[r2SCAN+rVV10] pristine TiN(100), surface Ti atom (bonded to 5 N, and to Cl of the adsorbate; level with the adsorbate-free surface's top heavy atom; one of 5 alike) beside the adsorbed product of the step MoCl5 → MoCl4* + Cl*, coverage 0.86 per nm² (remark: the product may have lower forms): length of the shortest titanium–nitrogen bond = 2.06 Å, largest bonded Ti–N distance = 2.19 Å, Ti–Cl(ads) bond length = 2.45 Å